Simulation summary

La$_{4}$Gd$_{2}$O$_{9}$ in No. 12
functional: hybrid DFT (HSE06)
theoretical minimum direct band gap: 4.94 eV
D$_{calc}$: 6.98 g/cm3
signed distance to the hull of all other phases (positive above): 26 meV atom⁻¹